DFT results

Compound & Space group & Case & Theory & Result \\
\hline
SeS & #1 & at 3 GPa & DFT-LDA & mean electron effective mass 0.83 m_e \\
NbCrMo₂C₂N₂ & #164 & +1.5% uniaxial strain along [11-20] & r2SCAN meta-GGA & lattice constant a 2.872 Å; lattice constant c 22.35 Å; density 8.015 g/cm³; mean distance to the nearest neighbour 2.137 Å; shortest distance from N to its first shell of neighbours 2.081 Å; longest distance from N to its first shell of neighbours 2.222 Å \\
Sb₂STe₂ & #10 & +1% uniaxial strain along [010] & HLE17 & calculated smallest direct gap 0.577 eV \\
HfMn₂Ga₅ & #139 & spins ferromagnetic & rVV10 & density of states within about 0.4 eV of the Fermi level 0.438 states/eV per atom; spin polarisation near the Fermi level -8.90 %; largest spin moment on one atom 2.451 μB \\